| Compound | Space group | System | Functional | Remark | Result |
|---|---|---|---|---|---|
| gaseous RuOBr | - | name: bromooxoruthenium | B2GP-PLYP-D3(BJ)//ωB97X-D3(BJ) | a ground state's spin is unsure | ΔE<sub>elec</sub> (doublet − quartet) 0.06 eV |
| WCl<sub>6</sub>* + Si* -> WCl<sub>5</sub>* + SiCl* on W (110) | - | - | harmonic transition-state theory on RPBE//rev-vdW-DF2 | the path may rise further; only an estimate, as no saddle converged | log10 of the site-normalized forward rate constant in s⁻¹ at unit coverages, 200 °C 8.0; log10 of the site-normalized forward rate constant in s⁻¹ at unit coverages, 300 °C 8.7; log10 of the site-normalized forward rate constant in s⁻¹ at unit coverages, 400 °C 9.2; 300 °C reverse rate constant per site at unit coverages, log10(k/s⁻¹) -16.2 |
| V_O defect in amorphous Ga-Zn oxide, Ga/Zn = 1/1 | - | simulation cell of 162 atoms, sample ID 8 | HSE06 (relaxed in HSE06) | a learned potential made the glass; not checked against measurements; the RPA puts such levels lower in energy | energy of the conduction band minimum relative to the (+2/0) transition level, between each charge state's most favourable site -0.14 eV |
| TiN(111), with a full layer of O in the places of the next N, and H on one O in three | - | reaction H2 → H* + H*, 0.93 nm² cell | optB88-vdW//r2SCAN+rVV10 | not checked against measurements | ΔE, separated reactants → adsorbed products 1.18 eV |
| amorphous SiO2 with 4.1 OH per nm² | - | reaction O-H* + Ru(EtCp)2 → O-Ru(EtCp)* + EtCpH (Ru(EtCp)2 = bis(ethylcyclopentadienyl)ruthenium) at a full inhibitor layer of 1,2,4-triazole (bound by triazole + OH* → C2H2N3* + H2O; 3.4 per nm²), 1.45 nm² cell, gas at 10 Pa | transition-state theory on HSE06-D3(BJ)//r2SCAN+rVV10 | not checked against measurements; from a constrained structure, not a true saddle; one patch of a glass that a learned potential made; the final products' energy is unknown; the slab has a lower form; with estimated vibrations | log10 of the site-normalized net reaction rate in s⁻¹ at 150 °C, with competing channels neglected -70.2; log10 of the site-normalized net reaction rate in s⁻¹ at 250 °C, with competing channels neglected -57.4; log10 of the site-normalized net reaction rate in s⁻¹ at 350 °C, with competing channels neglected -48.7 |
| gaseous CF3CHCCF3 | - | - | ωB97M-V//ωB97X-D3(BJ) | not checked against measurements | adiabatic electron affinity 2.85 eV |
| gaseous TaCl4(NiPr2) | - | - | PBE0-D3(BJ) | - | dipole moment μ 5.37 D; highest occupied molecular orbital (HOMO) energy -7.60 eV; computed HOMO-LUMO energy gap 4.73 eV; ZPE 526.6 kJ/mol; molar entropy under standard conditions of pressure, 298 K 571 J/(mol K); harmonic wavenumber of the most intense infrared absorption 344 cm-1 |
| 3C-carborundum | - | bismuth-on-carbon substitution (BiC), N<sub>defect</sub> = 1e20 cm^-3, charge state +1, free-carrier scattering omitted | PBEsol (partly with r2SCAN force constants) + T-matrix and Boltzmann transport | the same calculation in r2SCAN missed its lab check on dopants that give free carriers; the defect's scattering is probably a little low | relative lowering of the 300 K lattice thermal conductivity 71 %; defect-induced thermal resistivity at room temperature 5.0 m K/kW |
| pristine am-InGaZnO<sub>4</sub> surface | - | surface Zn atom (bonded to 3 O, and to O of the adsorbate; 1.5 Å below the adsorbate-free surface's top heavy atom) beside reacted H2O2 (split into HO2 (on Zn) and H (on O)), adsorption density 0.86 nm⁻² | r2SCAN on r2SCAN+rVV10 geometries | one small patch, and a learned potential made the glass; other products may be lower | atoms-in-molecules (AIM) charge on Zn in the ground state 1.32 e; q<sub>Bader</sub>(Zn) with the core hole (hole charge included) 1.91 e |
| tetragonal (P42/nmc) HfO2 with Sc on 6.25% of the cation sites and compensating vacancies on 1.56% of the O sites | - | clamped to the polar phase's (001) plane at -3% biaxial strain, in its own lowest orientation, one quasi-random Hf30Sc2O63 cell | r2SCAN+rVV10 | this method missed its lab check | energy difference from the polar Pca2_1 film, E − E<sub>film</sub>(Pca2_1) 24.2 meV per formula unit |
| self-trapped holes (a peroxide at charge +2) in amorphous In-Ga-Zn oxide (In:Ga:Zn = 1:2:1) | - | Fermi level at the conduction band minimum, against the perfect film | HISS | a learned potential made the glass; not checked against measurements, and a related check on crystals missed | standard deviation over sites at the top of the valence band of the formation energy (charge +2) 0.50 eV |
| gas-phase Ir(CO)<sub>2</sub> fragmentation yielding Ir(CO) and CO | - | - | CCSD(T)//ωB97X-D3(BJ) | not checked against measurements | bond dissociation energy at 0 K 1.92 eV |
| OH-terminated amorphous Al<sub>2</sub>O<sub>3</sub> (7.2 OH nm⁻²) | - | isopropanol adsorbed, 1.11 nm² slab cell, gas phase at 10 Pa | transition-state theory on r2SCAN+rVV10 | not checked against measurements; one patch of a glass that a learned potential made; the slab has a lower form | log10(θ) at adsorption-desorption equilibrium for the intact molecule, 250 °C, reactions ignored -2.0 |
| the reaction AlH2(N(CH3)3)* → AlH(N(CH3)3)* + H* on Co(0001) | - | - | rev-vdW-DF2 | - | Al–H distance in the transition state, breaking bond 2.16 angstrom; absolute value of the transition-state imaginary frequency, frozen slab 396 cm-1; net Bader charge of the adsorbate at the transition state 1.00 e; ΔE<sub>ZPE</sub>‡ for the forward reaction -0.06 eV |
| 4-layer stack of BN in Ab Bc Ab Ba stacking | - | stacking listed bottom to top, anions in uppercase | r2SCAN+rVV10 | not checked against measurements | interlayer adhesion energy per interface 21.19 meV/Å²; electrostatic potential step Δφ across the slab (vacuum above minus below) -4.3 mV; 2D electric polarization along the upward surface normal -0.038 pC/m |
| Al–Cl pair (neutral atoms, isolated) | - | lowest state found, impact parameter b = 0, vs. E<sub>cm</sub> | scalar-relativistic CCSD(T) | not checked against measurements | distance of closest approach r<sub>0</sub> at E = 1000 eV 0.4134 angstrom; distance of closest approach r<sub>0</sub> at E = 3000 eV 0.2492 angstrom |
| germanium | - | oxygen–hydrogen defect pair (O<sub>i</sub>–H<sub>i</sub>), at the measured lattice, charge +1, C2 symmetry, local vibrational mode: the 5th highest of 5 | r2SCAN | - | harm. freq. 304 cm-1 |
| amorphous In-Ga mixed oxide with a molar In-to-Ga ratio of 2:1 | - | O atom (bonded to 3 In and 1 Ga; to 3 In without the defect; 2.58 Å from the defect) at interstitial H (charge -1; as H on metal; nearest metals In at 1.8 Å, In at 2.2 Å, Ga at 2.3 Å, In at 2.6 Å and Ga at 3.5 Å) | LAK on r2SCAN geometries | such values missed their lab check; a learned potential made the glass; usually not the lowest form at this charge | ¹⁷O C_Q 2.86 MHz |
| bare TiN(100) versus amorphous SiO2 with 4.1 OH per nm² | - | initial uptake of tricarbonyl(trimethylenemethane)ruthenium after the inhibitor benzotriazole (100 Pa; a layer with a one-molecule gap in each cell wherever it stays), precursor at 10 Pa | transition-state theory on optB88-vdW//r2SCAN+rVV10 (no better than guessing on published processes) | r2SCAN+rVV10 missed its lab check on sticking probabilities; first steps on ideal surfaces, not a film's selectivity; one patch of a glass that a learned potential made; the limits are for a further step that takes 1 s or no time; the reference surface relaxed to a lower form; the slab has a lower form; this approach missed its lab check on selectivity; uptake on SiO2 may be too low; uptake on TiN(100) is rough | lower bound on log10 of the TiN(100):SiO<sub>2</sub> uptake-rate ratio at 350 °C -19.7; upper limit of lg(R_TiN(100)/R_SiO<sub>2</sub>) at T = 350 °C -16.2 |
| W on Mo's site beside O on S's site in free-standing monolayer 2H-MoS2 | - | - | HSE06 | a lower bound, as the guest's own compounds aren't counted; not checked against measurements | neutral defect formation energy under Mo-rich conditions (W referenced to bcc W, O to O<sub>2</sub> gas) -2.39 eV; neutral defect formation energy under S-rich conditions (W referenced to bcc W, O to O<sub>2</sub> gas) -3.85 eV |
| zincblende GeSi | No. 216 | lead-on-silicon substitution (PbSi) | HSE06 | - | distance between Pb and its nearest neighbor Ge in the 0 charge state 2.59 angstrom; Pb off-site displacement, q = 0 0.05 angstrom |
| WO<sub>2</sub>Cl<sub>2</sub>* + H* → WO<sub>2</sub>Cl* + HCl* on Si-terminated tetragonal WSi<sub>2</sub>(112) | - | - | optB88-vdW//rev-vdW-DF2 | this method puts whole depositions too far uphill | reaction energy with each species adsorbed separately 1.11 eV |
| elemental silicon | - | substitutional nickel (NiSi), ground-state configuration in each charge state | r2SCAN | the spin is unsure | algebraically smallest eigenvalue of P<sub>ij</sub>, the elastic dipole tensor, in the -1 charge state with E<sub>F</sub> at the valence-band edge (positive if the crystal expands) -11.3 eV; middle of the three eigenvalues of the elastic dipole P, charge state q = -1, Fermi level pinned at the VBM, P > 0 for expansion -5.4 eV; maximum eigenvalue of the elastic dipole tensor P<sub>ij</sub> for q = -1 and E<sub>F</sub> = E<sub>VBM</sub> (positive = expansive) 2.4 eV |
| one excess Na atom in amorphous Si-rich silicon nitride (SiN) hydrogenated to 13 at.% H | - | q = 0, cell-to-cell mean | DD-PBE0 on r2SCAN geometries | not checked against measurements; the glass is a bond-switching model; charge or spin leaves the guest in some cells; a lower path may be missing | migration barrier over 10 Å from the lowest-energy site 2.37 eV |